First-principles data

Q: What does scalar-relativistic r2SCAN give for a neutral Lu atom interacting with a neutral Hg atom in vacuum (in the lowest electronic state located)?
A: The highest occupied molecular orbital energy at a separation of 1.6 Å is -4.00 eV, the highest occupied molecular orbital energy at a separation of 1.8 Å is -3.94 eV, the highest occupied molecular orbital energy at a separation of 2 Å is -3.75 eV, the highest occupied molecular orbital energy at a separation of 2.2 Å is -3.61 eV, the highest occupied molecular orbital energy at a separation of 2.4 Å is -3.48 eV and the highest occupied molecular orbital energy at a separation of 2.6 Å is -3.36 eV.